Simulation summary

OH-terminated amorphous SiO2 (4.1 OH nm⁻²), reaction O-H* + Ru(tmm)(CO)3 → O-Ru(CO)3(tmm·H)* (Ru(tmm)(CO)3 = tricarbonyl(trimethylenemethane)ruthenium) at a full inhibitor layer of acetic acid (bound by AcOH + OH* → C2H3O2* + H2O; 3.4 per nm²), in-plane cell area 1.45 nm², pressure of the gas 10 Pa / transition-state theory on optB88-vdW//r²SCAN+rVV10 (remark: not checked against measurements; an unconfirmed saddle; one patch of a glass that a learned potential made; the product can fall back, so it assumes a further step that takes 1 s; the slab has a lower form; with estimated vibrations) / common logarithm of the net per-site reaction rate in s⁻¹ at 150 °C, competition from other reactions ignored: -22.2 / common logarithm of the net per-site reaction rate in s⁻¹ at 250 °C, competition from other reactions ignored: -20.7 / common logarithm of the net per-site reaction rate in s⁻¹ at 350 °C, competition from other reactions ignored: -19.7